Computed values

Compound, System, Functional, Remark, 0 K thermochemical threshold energy [eV]
gas-phase dissociative electron attachment e⁻ + GeMe3(OMe) → GeMe2(OMe)⁻ + CH3, -, B2GP-PLYP-D3(BJ)//ωB97X-D3(BJ), not checked against measurements, 1.89
gas-phase ion-pair formation e⁻ + Ni(acac) → Ni⁺ + acac⁻ + e⁻, acac: acetylacetonato, PBE0-D3(BJ)//ωB97X-D3(BJ), not checked against measurements, 9.05
"dissociative (e,2e) reaction of gas-phase B2Cl4 leading to neutral BCl2BCl and the Cl⁺ ion", parent molecule: diboron tetrachloride, B2GP-PLYP-D3(BJ)//ωB97X-D3(BJ), not checked against measurements, 17.58
formation of Cl⁻ and neutral HfCl3(py) by DEA to HfCl4(py) in the gas phase, py: pyridine, r2SCAN-D4//ωB97X-D3(BJ), not checked against measurements, 0.94
gas-phase dissociative ionization e⁻ + MnMe(CO)2 → MnMe(CO) + CO⁺ + 2 e⁻, -, r2SCAN-D4//ωB97X-D3(BJ), not checked against measurements; a structure keeps a stray imaginary mode, 14.66
electron-attachment-induced CO loss from gas-phase Co(CO)3(NO) giving Co(CO)2(NO)⁻, -, r2SCAN-D4//ωB97X-D3(BJ), not checked against measurements, -0.12
the gas-phase dissociative ionization e⁻ + Al(vinyl)Cl → Al(vinyl) + Cl⁺ + 2 e⁻, -, r2SCAN-D4//ωB97X-D3(BJ), not checked against measurements, 16.93
gas-phase ion-pair formation e⁻ + Mo(NtBu)2(NH2)2 → Mo(NtBu)(NH2)2⁻ + NtBu⁺ (rearranged) + e⁻, -, ωB97M-V//ωB97X-D3(BJ), not checked against measurements, 9.93
gas-phase dissociative electron attachment e⁻ + AlMe2(NMe3) → AlMe2⁻ + NMe3, -, B2GP-PLYP-D3(BJ)//ωB97X-D3(BJ), not checked against measurements, 0.21
the gas-phase dissociative ionization e⁻ + Si(NMe2)(OMe)2 → Si(OMe)2 + NMe2⁺ + 2 e⁻, -, ωB97M-V//ωB97X-D3(BJ), "not checked against measurements; a ground state's spin is unsure; the ion is taken intact, though it has a lower isomer", 10.58
"dipolar dissociation (DD) channel e + SiH2(C2H4) → H⁻ + [SiH(C2H4)]⁺ + e (gas phase, rearranged cation)", -, PBE0-D3(BJ)//ωB97X-D3(BJ), not checked against measurements, 10.02
"dissociative (e,2e) reaction of gas-phase GeCl2Br leading to neutral GeClBr and the Cl⁺ ion", -, B2GP-PLYP-D3(BJ)//ωB97X-D3(BJ), not checked against measurements, 14.85
gas-phase dissociative ionization e⁻ + Ru(acac)(CO) → Ru(acac) + CO⁺ + 2 e⁻, acac: acetylacetonato, PBE0-D3(BJ)//ωB97X-D3(BJ), not checked against measurements; a ground state's spin is unsure, 16.64
gas-phase dissociative electron attachment e⁻ + Nb(O)Me → NbMe⁻ + O, -, ωB97M-V//ωB97X-D3(BJ), not checked against measurements; a ground state's spin is unsure, 6.80
gas-phase electron-impact dissociative ionization e + AsO2Cl → AsO2⁺ + Cl + 2e, -, r2SCAN-D4//ωB97X-D3(BJ), not checked against measurements, 13.43
gas-phase dissociative ionization e⁻ + SiH3(NHtBu) → SiH3 + NHtBu⁺ (rearranged) + 2 e⁻, -, PBE0-D3(BJ)//ωB97X-D3(BJ), not checked against measurements, 8.85